DFT results

Tl3SeI in R-3
functional: r2SCAN+rVV10
density-of-states mass of the electrons: 0.63 mₑ
electron mass in the lightest direction: 0.38 mₑ
electron mass in the heaviest direction: 0.47 mₑ
electrons' distance to the next band at their edge: 1.70 eV
density-of-states mass of the holes: 1.80 mₑ
hole mass in the lightest direction: 0.18 mₑ

Cd3SnSe5 in C222
functional: r2SCAN+rVV10
density-of-states mass of the electrons: 0.16 mₑ
electron mass in the lightest direction: 0.15 mₑ
electron mass in the heaviest direction: 0.20 mₑ
electrons' distance to the next band at their edge: 1.16 eV
density-of-states mass of the holes: 1.64 mₑ
hole mass in the lightest direction: 0.98 mₑ